[PET-MAD-S 1.6+D3(BJ) (machine-learned potential)] BiSb3Se2Te4 (R3m), biaxially strained by +3% in the (0001) plane: volume = 32.0 Å³ per atom